Simulation summary

According to PBEsol, RuCrP2 [Pmc21] has a volume per atom of 12.4 Å³ per atom.